First-principles data

Q: What does r²SCAN+rVV10 give for NiPdSi$_{2}$ (P2$_{1}$/m, no. 11) (remark: doubtful: it includes the strain energy of another functional's geometry)?
A: The E$_{form}$ is -0.48 eV atom⁻¹.

Q: What does PBE+D3(BJ) give for NbMoSe$_{4}$ (P$\bar{6}$m2, no. 187)?
A: The electronic density of states near the Fermi level (within about 0.4 eV) is 0.390 states/eV per atom.

Task: estimate the PW91 result for ordered HfSn$_{0.5}$Si$_{0.5}$O$_{4}$ (Pc, no. 7) (2 + 2 superlattice) (remark: doubtful: it includes the strain energy of another functional's geometry).
Answer: E$_{form}$ -2.82 eV atom⁻¹

Q: What does DFT (LDA) give for a freestanding sheet of ordered InSe$_{0.5}$S$_{0.5}$ (two layers, parallel, Se over a hollow) (remark: doubtful)?
A: The E$_{vac}$ − E$_{VBM}$ is 6.22 eV.

Q: What does MACE-MPA-0+D3(BJ) (machine-learned potential) give for ordered Cs$_{0.5}$Rb$_{0.5}$O (Pmmn, no. 59) (1 + 1 superlattice)?
A: The Voigt–Reuss–Hill shear modulus is 9.98 GPa, the Young's modulus E in the Hill approximation is 26.29 GPa, the Poisson's ratio from the Hill-averaged bulk and shear moduli is 0.317, the aggregate compressional wave velocity V$_{P}$ is 3.009 km/s, the transverse elastic wave velocity in the polycrystal is 1.557 km/s and the Debye characteristic temperature from elastic data is 176.9 K.

Q: What does DFT-PBEsol give for ordered Cd$_{0.5}$Hg$_{0.5}$S$_{0.5}$Te$_{0.5}$ (Pmm2, no. 25)?
A: The E$_{form}$ is -0.29 eV atom⁻¹.

Q: What does WC give for CoNiCu (P3m1, no. 156)?
A: The calculated E$_{g}$ is 0.00 eV.

Task: estimate the DFT (LDA) result for NbSTe (R3m, no. 160) (remark: doubtful).
Answer: electronic density of states near the Fermi level (within about 0.4 eV) 0.760 states/eV per atom

Q: What does WC give for TiPtSiGe (P2$_{1}$, no. 4) (2 + 2 superlattice) (remark: doubtful: differences from other cells or methods may come from unequal k-meshes, smearings or other settings)?
A: The electronic density of states near the Fermi level (within about 0.4 eV) is 0.440 states/eV per atom.

Task: estimate the PBE+D3(BJ) result for a freestanding sheet of Zn$_{2}$PI.
Answer: calculated lowest direct band-gap energy E$_{dir}$ 1.183 eV

Task: estimate the DFT-HSE06 result for a freestanding sheet of HgGeSe$_{2}$ (two layers, turned 180°, Se over Se) (remark: doubtful).
Answer: E$_{vac}$ − E$_{VBM}$ 5.89 eV

Q: What does DFT (LDA) give for a freestanding sheet of Sb$_{2}$Se$_{2}$Te (two layers, parallel, Se over Te) (remark: doubtful)?
A: The CBM depth below vacuum is 4.24 eV.